{"formula": "Tb₂Rh₃Sn₅(100) surface", "sg": "No. 36", "case": "top layer Tb₂Rh₃Sn₅, then Tb₂Rh₃Sn₅", "xc": "r²SCAN", "surface energy [J m⁻²]": 1.20}
{"formula": "rock-salt indium monoselenide(110) surface", "sg": "No. 225", "case": "top layer a half-occupied layer of InSe, then InSe", "xc": "r²SCAN", "surface energy [J m⁻²]": 0.26}
{"formula": "W₃Al(100) surface", "sg": "No. 223", "case": "top layer a half-occupied layer of W, then W₂Al", "xc": "r²SCAN", "surface energy [J m⁻²]": 3.22}
{"formula": "SrMg₄Au(101) surface", "sg": "No. 51", "case": "top layer a half-occupied layer of Mg, then Sr", "xc": "r²SCAN", "surface energy [J m⁻²]": 0.74}